SnGeSi2O8 (P1, triclinic) / SevenNet-l3i5+D3(BJ) (machine-learned potential) / isotropic aggregate VS: 2.269 km s⁻¹ / elastic Debye temperature θD: 293.7 K
Mg3ZnO4 (Pm-3m, cubic), neutral Mg vacancy, 32-atom cell, chemical potentials of the pure elements / PBE+D3(BJ) (remark: doubtful: it includes the strain energy of another functional's geometry) / formation energy E_f: 7.74 eV
Ba2SrO3 (P-3m1), neutral Cu interstitial, 24-atom cell / PBE+D4+U / calculated maximum gap around the Fermi energy: 2.019 eV / calculated E_LUMO − E_HOMO: 0.000 eV
β-TeO2 (Pbca), sheet, 2 layers / SevenNet-0+D3(BJ) (machine-learned potential) / cleavage energy: 0.61 J/m2
CoCuGe2 (100) surface (Pmn2_1, orthorhombic), 7.0 Å thick layer / DFT-r2SCAN / DOS near EF (about ±0.2 eV): 0.621 states/eV per atom
elemental silicon-II, neutral interstitial Si, 32 atoms/cell / DFT-PBEsol / maximum atomic displacement in the host lattice: 0.556 Å
Ti (Fm-3m), Mn substituting for Ti, 1 in 27 / optB86b-vdW (remark: doubtful: it includes the strain energy of another functional's geometry) / substitutional energy: 0.36 eV
Mg2Zn (10-10) surface (P-62m, hexagonal), 18.5 Å thick layer / DFT-PBE / DOS near EF (about ±0.2 eV): 0.342 states/eV per atom
Sr2HfSnO6 (C2/m), Al substituting for Sn, 1 in 4 / DFT-PBEsol / substitutional energy: -1.17 eV
NaLiMo2O6 (R32, rhombohedral) / DFT-PBEsol (remark: doubtful: the cell and its end members may not have kept one structure) / mixing enthalpy with respect to R-3c NaMoO3 and R-3c LiMoO3: 18.66 meV/atom
Cs4Sn3PbI12 (I4/m, tetragonal) / PET-MAD-S 1.6 (machine-learned potential) / compression modulus: 16 GPa
rock-salt PbTe (Fm-3m), (001) surface, 16.4 Å film / HSE06@PBE / calculated direct gap Eg,dir: 1.217 eV; vs expt.: bulk PbTe (rocksalt, Fm-3m): smallest direct gap = 0.32 eV (300 K)
Rh3Al (P6_3/mmc, hexagonal), Ga at the Al position, site fraction 1/6 / WC / DOS near EF (about ±0.4 eV): 0.988 states/eV per atom
TiGeSi (001) surface (C2/c, monoclinic), 4.3 Å thick layer / DFT (LDA) / DOS near EF (about ±0.2 eV): 0.801 states/eV per atom
InGaTe5 (I-4), (100) surface, 7.9 Å film / DFT-PBE (remark: doubtful: it includes the strain energy of another functional's geometry) / γ_surf: 0.12 J/m2
Ga3P2As (I-4m2, tetragonal), neutral Ga vacancy (next to 4 P), 30 atoms/cell / PBEsol0 (remark: doubtful) / total magnetic moment per cell: 0.249 μ_B / highest spin moment of any atom: 0.019 μ_B
Cs2MoTlF6 (110) surface (Fm-3m, cubic), 13.5 Å thick layer / DFT-PBE / electron affinity (EA): 2.05 eV
Mg6CdHgZn4O12 (P1) / DFT (LDA) (remark: doubtful: the cell isn't fully relaxed) / average electron effective mass: 0.23 mₑ
tetragonal strontium hafnium oxide (100) surface, 8.6 Å thick layer / DFT-PBEsol / E_vac − E_VBM: 5.98 eV
rock-salt lithium chloride (Fm-3m, cubic) / r2SCAN+D3(BJ) / calculated direct gap Eg,dir: 7.690 eV; vs expt.: band gap = 9.4 eV (NaCl structure)
CeHf3O8 (Pm-3m, cubic) / DFT-PBE / volume per atom: 11.4 Å3/atom
Mo2S3Se (Pm, monoclinic), 2D sheet, 1-layer / DFT (LDA) (remark: doubtful: it includes the strain energy of another functional's geometry) / formation energy from the elements: -0.96 eV/atom
rubidium fluoride (RbF) (Fm-3m, cubic), (001) facet, 8.2 Å thick layer / HSE06@PBE / electron affinity (EA): 0.65 eV
Sn2CGe (Pmn21), B substituting for C, 1 in 8 / DFT-PBEsol / lattice constant a: 3.840 Å / length of lattice vector b: 8.001 Å / c lattice constant: 5.584 Å / average bond length at the dopant site (4 nearest neighbors): 2.264 Å / change in average atomic volume: 0.280 %